| Formula | Space group | Theory | Result |
|---|---|---|---|
| Li5Sn2Ni5O12 | #5 | r2SCAN | highest spin moment of any atom 1.640 μ_B |
| Lu2Y | #166 | PBEsol | calculated band gap 0.00 eV |